Relaxed structures from a DFT study of the reaction SiH4 → SiH3* + H* (dissociative adsorption) on bare monoclinic HfO2(-111)

They can include metastable forms, forms that only their symmetry keeps from distorting, and reference structures, such as a clean host or a free molecule. Many lattices were held, and may come from another functional. Learned potentials proposed many of the starting structures, and made any amorphous part.

A slab (4 H, 36 Hf, 72 O and 1 Si atoms), relaxed in r2SCAN+rVV10 with the first 36 atoms held:
113
Lattice="11.8704 0 0 -4.9449 11.0328 0 0 0 27.5" pbc="T T F"
O 7.925 3.174 6
O 2.319 6.852 6
O -3.286 10.529 6
O 10.59 0.415 6.448
O 4.985 4.093 6.448
O -0.62 7.771 6.448
O 4.385 0.5 6.553
O -1.22 4.177 6.553
O 5.045 7.855 6.553
O 8.164 0.628 6.949
Hf 9.442 2.306 6.904
O 2.559 4.306 6.949
Hf 3.837 5.984 6.904
O -3.046 7.983 6.949
Hf -1.768 9.662 6.904
O 1.771 1.988 7.136
O 8.036 5.665 7.136
O 2.431 9.343 7.136
Hf 3.791 2.556 7.16
Hf -1.815 6.234 7.16
Hf 4.451 9.911 7.16
Hf 6.25 0.095 7.445
Hf 0.579 0.316 7.425
Hf 0.645 3.773 7.445
Hf 6.844 3.994 7.425
Hf 6.91 7.45 7.445
Hf 1.239 7.671 7.425
O 5.826 2.099 7.943
O 0.221 5.776 7.943
O 6.486 9.454 7.943
O -0.571 2.208 8.154
O 5.695 5.886 8.154
O 0.089 9.564 8.154
O 8.513 3.061 8.492
O 2.908 6.738 8.492
O -2.697 10.416 8.492
O 3.732 2.873 9.132
O -1.87 6.567 9.129
O 4.4 10.248 9.129
O 6.63 0.181 9.506
O 1.029 3.86 9.496
O 7.295 7.538 9.498
O 0.228 0.262 9.729
O 6.49 3.937 9.724
O 0.89 7.626 9.736
Hf 5.487 2.026 10.031
Hf -0.121 5.708 10.03
Hf 6.147 9.38 10.03
O -1.389 4.109 10.199
O 4.881 7.782 10.197
O 4.222 0.426 10.251
Hf -0.284 2.244 10.269
Hf 5.982 5.917 10.271
Hf 0.365 9.605 10.324
Hf 8.538 3.537 10.498
Hf 2.936 7.2 10.474
Hf -2.675 10.887 10.504
O 9.643 1.674 10.568
O 4.033 5.349 10.557
O -1.581 9.031 10.567
Hf 8.378 0.09 10.732
Hf 2.763 3.756 10.738
Hf -2.841 7.431 10.74
O 1.757 1.836 11.041
O 8.021 5.509 11.03
O 2.45 9.188 11.027
O 7.222 1.92 11.274
O 1.617 5.605 11.268
O -3.987 9.282 11.278
O 4.525 2.909 11.632
O -1.089 6.578 11.634
O 5.174 10.243 11.636
O -0.275 2.713 12.275
O 5.989 6.37 12.283
O 0.411 9.955 12.352
O 8.813 3.565 12.62
O 3.204 7.257 12.6
O -2.391 10.936 12.655
O 2.416 3.696 12.807
O -3.216 7.329 12.808
O 3.078 11.021 12.817
Hf 2.124 9.066 13.212
Hf 1.379 1.793 13.332
Hf 7.597 1.99 13.33
Hf 7.675 5.451 13.34
Hf 1.991 5.679 13.327
Hf -3.602 9.34 13.328
O 0.21 0.105 13.615
Hf 4.462 3.249 13.599
O 6.485 3.774 13.644
Hf -1.15 6.904 13.609
Hf 5.125 10.576 13.608
O 0.9 7.463 13.694
O 5.686 1.446 13.846
O 0.084 5.138 13.795
O 6.356 8.821 13.838
Hf -1.206 3.48 13.865
Hf 5.084 7.143 13.877
Hf -0.645 10.921 13.958
O -1.725 8.881 14.115
O 9.458 1.587 14.215
O 3.865 5.286 14.203
O 3.247 1.752 14.259
O -2.34 5.357 14.318
O 3.933 9.025 14.287
O 0.306 2.604 14.767
O 6.595 6.271 14.773
O 1.13 9.925 14.84
H -0.993 10.742 15.784
Si 0.961 9.281 16.356
H -0.215 8.381 16.472
H 2.168 8.421 16.548
H 0.962 10.316 17.409
